We ran r²SCAN on the (221) surface plane of B2 VMn and found that its γ_surf is 2.52 J m-2.
When the (101) surface plane of orthorhombic SrZrO3 (Pnma) is calculated with r2SCAN+rVV10, the γ_surf is 1.44 J m-2.
We ran r²SCAN on the (0001) surface plane of ScSnO2 (R-3m) and found that its γ_surf is 0.44 J m-2.
When the (211) surface plane of ordered LiBa0.5Sr0.5H3 (Fm-3m) is calculated with r²SCAN, the γ_surf is 0.69 J m-2.